scheelite-type YVO4 [I41/a], interstitial Br by r²SCAN → volume that one added Br atom takes up 21.6 Å³, change of the cell's net moment with one Br atom added 1 μB
Gd2O4Sr [Pnma], interstitial bromine by r²SCAN (remark: with one O atom pushed out of its site) → volume that one added Br atom takes up 30.6 Å³
Ba2O5Y2 [C2/m], interstitial bromine by r²SCAN → volume that one added Br atom takes up 22.5 Å³, change of the cell's net moment with one Br atom added 1 μB